optB88-vdW//r²SCAN+rVV10 predicts that the reaction MoO2Cl2 → MoOCl2* + O* at a full inhibitor layer of pivalic acid (bound by tBuCOOH → C5H9O* + O* + ½ H2; 2.6 per nm²) on clean (110) surface of molybdenum (1.54 nm² cell) (remark: not checked against measurements; the inhibitors move aside, over an unknown barrier) has an energy change of reaction from isolated reactants to adsorbed products of -2.16 eV.
ωB97X-D3(BJ) gives gaseous InMeEt⁻ (singlet, anion of: ethyl(methyl)indium) a Hirshfeld charge on In of -0.14 e, a methyl ligand Hirshfeld charge q(Me) of -0.42 e and an ethyl ligand charge (Hirshfeld) of -0.45 e.
r²SCAN+rVV10 gives H<sub>2</sub>O<sub>2</sub>(ads) on clean Ti(0001) (coverage 0.84 per nm², reacted: split into 2 × OH (on Ti), 1 O-O bond opened) (remark: this method missed its lab check; the slab's magnetism is unchecked; the slab's magnetism is probably much exaggerated) an adsorption energy of the reacted state relative to the gas-phase molecule (negative if exothermic) of -9.09 eV.
r2SCAN predicts that an O atom (bonded to 1 In and 3 Zn; 2.59 Å from the defect) at an O vacancy (charge 0; the missing O was bonded to 1 In and 3 Zn; nearest metals In at 1.5 Å, Zn at 1.7 Å, Zn at 2.4 Å, Zn at 2.4 Å and In at 3.4 Å) in amorphous In-Zn-O with In:Zn = 1:1 (remark: not checked against measurements; a learned potential made the glass; with the core hole its sign may differ) has an O 1s binding energy shift without final-state effects, relative to the O average in the defect-free film of -0.12 eV and a ΔE<sub>B</sub>(O 1s, initial state) with respect to the same site in the defect-free cell of 0.27 eV.
HSE06 (partly with r²SCAN force constants) + T-matrix and Boltzmann transport gives As substituting for Zn in ZnInGaO<sub>4</sub> (indium gallium zinc oxide) (R3m, rhombohedral) (ordered model, charge +1, no free-carrier scattering, 1e20 defects/cm³, averaged over directions) (remark: the same calculation in r2SCAN missed its lab check on dopants that give free carriers; the real, disordered material conducts heat much less well) a lattice thermal conductivity at 300 K with defect scattering from the mass difference only of 25.3 W/(m·K).
HSE06 + Boltzmann transport with a constant mean free path gives ZrHg<sub>3</sub> (Pm-3m, cubic) (r2SCAN structure) (remark: not checked against measurements; the lattice has imaginary phonons at 295 K in one or more functionals) an orbital MR (B ⊥ I, Bλ = 100 T nm, three-axis average) of 2.2 %, an orbital MR (B ⊥ I, Bλ = 1000 T nm, three-axis average) of 39 %, an orbital LMR at B × MFP = 100 T nm (mean of three axes) of 0.39 % and an orbital LMR at B × MFP = 1000 T nm (mean of three axes) of 6.9 %.
r2SCAN predicts that Si-terminated C54 TiSi2(011) with a flat, clean surface (cut with its top layer 1.04 Å above the next (Si) layer, primitive surface cell, with a the shortest axis and c the longest) has a percentage change in the first interlayer spacing on relaxation of -17.0 %.
HSE06 + Boltzmann transport with a constant relaxation time gives Hf<sub>2</sub>Al (I4/mcm, tetragonal) (r2SCAN structure) (remark: the same calculation in r2SCAN missed its lab check on Hall coefficients for a constant mean free path; so anisotropic that a polycrystal's value can lie far from the mean) an ordinary Hall coefficient R<sub>0</sub> at 295 K in a weak field parallel to a (negative for electron-like carriers) of 1.42 ×10⁻¹⁰ m³/C, a low-field ordinary Hall coefficient R<sub>H</sub> at 295 K for B ∥ c of 8.41 ×10⁻¹⁰ m³/C and an orientationally averaged weak-field ordinary Hall coefficient at 295 K of 3.75 ×10⁻¹⁰ m³/C.
r²SCAN+rVV10 predicts that an m-Hf<sub>0.5</sub>Zr<sub>0.5</sub>O<sub>2</sub> (-111) slab in vacuum (P21/c, 10 cation layers) (Hf and Zr in alternate planes, bare) (remark: not checked against measurements) has an E<sub>surf</sub> (mean of both faces) of 1.43 J m⁻², a ΔE<sub>tot</sub> w.r.t. the bulk P21/c phase of 195.8 meV per cation and an absolute difference in E<sub>vac</sub> between the top and bottom surfaces of 0.05 eV.
CCSD(T)//ωB97X-D3(BJ) gives the gas-phase ion-pair dissociation e⁻ + CuHF → CuH⁺ + F⁻ + e⁻ (remark: not checked against measurements) a thermochemical threshold at 0 K of 9.46 eV.
ωB97M-V//r²SCAN+rVV10 gives Si(OEt)4 adsorbed on 4H-SiC(0001), with one H on each top Si atom (coverage 0.64 per nm², intact) (remark: not checked against measurements) an adsorption energy E<sub>ads</sub> (negative = exothermic) of -0.69 eV.
r2SCAN gives an O atom (bonded to 1 In and 2 Ga; 3.36 Å from the defect) at interstitial H (charge -1; as a hydroxyl; nearest metals Zn at 2.5 Å, In at 2.7 Å, Ga at 2.8 Å, In at 2.8 Å and In at 3.0 Å) in amorphous In-Ga-Zn-O (In:Ga:Zn = 1:3:2) (remark: not checked against measurements; a learned potential made the glass; metals trap two of the electrons, and in HSE06 such forms are almost never as stable as charge +1; includes a lasting rearrangement of the glass; without the cell's charged background, about 0.2 eV higher per unit of positive charge; with the core hole its sign may differ) an O 1s binding energy shift without final-state effects, relative to the O average in the defect-free film of 0.18 eV and a ΔE<sub>B</sub>(O 1s, initial state) with respect to the same site in the defect-free cell of -0.17 eV.
ωB97X-D3(BJ) gives gaseous AlH3(PMe3)⁺ (doublet, in loosely held pieces, cation of: trihydrido(trimethylphosphine)aluminium) a Hirshfeld charge on Al of 0.39 e and a net Hirshfeld spin population at the Al site of 0.77.
r²SCAN+rVV10//rev-vdW-DF2 predicts that the reaction Rh(CH3NC(CH2)NCH3)* → Rh* + CH3NC(CH2)NCH3* on Si-terminated MnP-type RhSi(011) (axes b < a < c) (remark: this method puts whole depositions too far uphill) has an energy of reaction with all species adsorbed separately of 0.87 eV.
scalar-relativistic r²SCAN gives the isolated neutral Ti–Re diatomic system (lowest electronic state found, relative to the separate atoms) (remark: not checked against measurements; r2SCAN's free Ti atom has a configuration that isn't the lowest in CCSD(T); lacks spin-orbit coupling, which matters here) an interaction potential at an internuclear distance of 1 Å of 125.2 eV, an interaction potential at an internuclear distance of 1.1 Å of 73.07 eV, an interaction potential at an internuclear distance of 1.2 Å of 41.39 eV, an interaction potential at an internuclear distance of 1.3 Å of 21.98 eV, an interaction potential at an internuclear distance of 1.4 Å of 10.33 eV and an interaction potential at an internuclear distance of 1.5 Å of 3.656 eV.
ωB97X-D3(BJ) gives gas-phase silyl group transfer between AlH(CH<sub>3</sub>)<sub>2</sub> and SiHCl<sub>3</sub> producing AlH(SiCl<sub>3</sub>)(CH<sub>3</sub>) and CH<sub>4</sub> a ΔS<sub>r</sub>(T = 298 K, P = 1 bar) of -16.3 J/(mol K) and a zero-point energy correction to the reaction enthalpy of 4.5 kJ mol⁻¹.
transition-state theory with Eckart tunneling on PBE0-D3(BJ)//ωB97X-D3(BJ) (ωB97X-V for some structures) gives the gas-phase ligand exchange MoOF4 + AlH(CH3)2 → MoH(O)F3 + Al(CH3)2F (remark: not checked against measurements; in ωB97M-V at 300 °C it's limited by collisions, so only an upper bound; overstated, as the saddle lies below the reactants) a log10 k<sub>HPL</sub> at 100 °C (k in cm³/molecule/s) of -9.5, a log10 k<sub>HPL</sub> at 200 °C (k in cm³/molecule/s) of -9.4, a log10 k<sub>HPL</sub> at 300 °C (k in cm³/molecule/s) of -9.4 and a log10 k<sub>HPL</sub> at 400 °C (k in cm³/molecule/s) of -9.4.
rev-vdW-DF2 predicts that SiCl2CH3 adsorbed on Si-terminated ZrSi2(021) (axes c < a < b) has a Bader net charge Q<sub>ads</sub> of -0.32 e, an adsorbate-induced work function change, one adsorbate per 0.92 nm² of -0.31 eV and a highest harmonic wavenumber of the adsorbate of 3023 cm-1.
PBEsol ΔSCF on r²SCAN+rVV10 geometries gives a C atom (in C2H3O; bonded to O and C, and to O of the surface) of reacted acetic acid (split into C2H3O (on Hf and O) and OH (on Hf)) on HfO<sub>2</sub>(001) (monoclinic, clean surface) (coverage 0.95 per nm²) (remark: its lab check passed, but had no case like this; the surface is metastable, as it has a lower form; other products may be lower; less sure, as electrons probably drifted into a level that the hole pulls down) a C 1s core-level binding energy (CLBE, from the surface's pre-adsorption vacuum level, aligned to one measured peak) of 294.74 eV.
ωB97X-D3(BJ) predicts that gaseous CrO2H(OiPr)⁺ (doublet, rearranged, cation of: hydrido(isopropoxo)dioxochromium) has a ZPVE of 3.149 eV.
r²SCAN-D4//ωB97X-D3(BJ) gives the gas-phase DEA reaction WCl<sub>2</sub>Br<sub>2</sub> + e⁻ → WCl<sub>2</sub>Br + Br⁻ (remark: not checked against measurements) a thermochemical threshold at 0 K of 0.13 eV.
r²SCAN with HSE06 band edges + a polaron self-interaction correction gives an interstitial Mg atom in tetragonal zirconium dioxide (remark: a lower state may be missing; the host's gap may be too narrow) a double donor level (+2/+1) above E<sub>v</sub> of 5.02 eV and a double donor level (+2/+1) below E<sub>c</sub> of 0.69 eV.
rev-vdW-DF2 gives BO adsorbed on Rh(211) a Bader net charge Q<sub>ads</sub> of -0.25 e, an adsorbate-induced work function change, one adsorbate per 1.07 nm² of 0.16 eV and a highest harmonic wavenumber of the adsorbate of 1220 cm-1.
ωB97M-V//ωB97X-D3(BJ) gives the CO⁺ + Mo(C<sub>2</sub>H<sub>4</sub>)(CO)<sub>3</sub> + 2e⁻ fragmentation channel of gas-phase Mo(C<sub>2</sub>H<sub>4</sub>)(CO)<sub>4</sub> under electron impact (remark: not checked against measurements) a thermochemical threshold at 0 K of 15.72 eV.
PBEsol ΔSCF on r²SCAN+rVV10 geometries gives an N atom (bonded to 2 H and C, and to Ru of the surface) of intact adsorbed tBuNH2 on bare RuAl (110) substrate (coverage 1.00 per nm²) (remark: its lab check passed, but had no case like this) a N 1s binding energy (referenced to the Fermi level, calibrated to one measured line) of 399.78 eV.
r2SCAN gives the 11 non-hydroxyl O atoms (those within 4 Å of the defect) at interstitial H (charge +1; as a hydroxyl; nearest metals Zn at 2.5 Å, Zn at 2.5 Å, Zn at 2.5 Å, In at 2.6 Å and In at 2.7 Å) in amorphous In-Ga-Zn-O (In:Ga:Zn = 2:1:2) (remark: not checked against measurements; a learned potential made the glass; the structure isn't a minimum in HSE06; without the cell's charged background, about 0.2 eV higher per unit of positive charge) a mean O 1s ΔBE (initial state, same atoms, defective minus defect-free) of -0.04 eV.
r2SCAN predicts that an isolated 0.76 nm thick (110) slab of NiSi<sub>2</sub> (nickel disilicide) (Fm-3m, cubic) (4 atomic layers, 300 K, current along [1-10]) (remark: not checked against measurements) has a ballistic Landauer conductance per unit width at μ − E<sub>F</sub> = -0.2 eV of 3.61 G₀/nm, a ballistic Landauer conductance per unit width at μ − E<sub>F</sub> = -0.1 eV of 4.00 G₀/nm, a ballistic Landauer conductance per unit width at μ − E<sub>F</sub> = +0.1 eV of 5.16 G₀/nm and a ballistic Landauer conductance per unit width at μ − E<sub>F</sub> = +0.2 eV of 5.32 G₀/nm.
transition-state theory with Eckart tunneling on PW6B95-D3(BJ)//ωB97X-D3(BJ) gives gas-phase silyl group transfer between MoCl<sub>4</sub> and SiH<sub>4</sub> producing Mo(SiH<sub>3</sub>)Cl<sub>3</sub> and HCl (remark: not checked against measurements) a log10 k<sub>HPL</sub> at 100 °C (k in cm³/molecule/s) of -30.8, a log10 k<sub>HPL</sub> at 200 °C (k in cm³/molecule/s) of -26.9, a log10 k<sub>HPL</sub> at 300 °C (k in cm³/molecule/s) of -24.3 and a log10 k<sub>HPL</sub> at 400 °C (k in cm³/molecule/s) of -22.4.
RPBE on r²SCAN geometries gives Ir substituted at the Ti position in non-crystalline Ti<sub>35</sub>Al<sub>15</sub>N<sub>50</sub> (mean over sites) (remark: not checked against measurements; a learned potential made the glass; some hops don't start from their lowest state; sites were chosen for an easy hop of the host's atom) an E<sub>m</sub> (hop into adjacent Ti vacancy) of 0.57 eV.
RPBE + dilute-defect thermodynamics with r²SCAN vibrations gives a Si vacancy in TiSi (titanium monosilicide) (Pnma, orthorhombic) (remark: the same calculation in r2SCAN missed its lab check on diffusion in compounds) a log10 of the equilibrium defect concentration per lattice site at 400 °C in the stoichiometric crystal of -14.7, a lg c<sub>d</sub> at thermal equilibrium, 400 °C, +0.2 at.% Si off stoichiometry, c<sub>d</sub> per lattice site of -24.3 and a lg c<sub>d</sub> at thermal equilibrium, 400 °C, +0.2 at.% Ti off stoichiometry, c<sub>d</sub> per lattice site of -5.0.
PBE0-D3(BJ) gives gaseous ReBr2 a d(Re-Br), centre to ligand of 2.416 Å, a q<sub>IAO</sub> of the central Re of 0.89 e and a q<sub>Bader</sub>(Re), central atom of 1.04 e.
HSE06 + Boltzmann transport with a constant relaxation time predicts that Zr<sub>7</sub>As<sub>4</sub> (C2/m, monoclinic) (r2SCAN structure, axes b < c < a) (remark: the same calculation in r2SCAN missed its lab check on Hall coefficients for a constant mean free path; a component's sign depends on the scattering that is assumed; so anisotropic that a polycrystal's value can lie far from the mean) has an orientationally averaged weak-field ordinary Hall coefficient at 295 K of 6.78 ×10⁻¹⁰ m³/C.